Computed values

r2SCAN+rVV10 run on bare, unpassivated (110) InP, surface P atom (bonded to H and 3 In; 0.3 Å below the adsorbate-free surface's top heavy atom) beside the adsorbed product of the step N2H4 → NHNH2* + H* (N2H4 dissociates at a bond to H), coverage = 0.68/nm2 (remark: the product may have lower forms) finished: P-H bond distance = 1.42 Å, min. P-In bond distance = 2.57 Å, max. P-In bond distance = 2.70 Å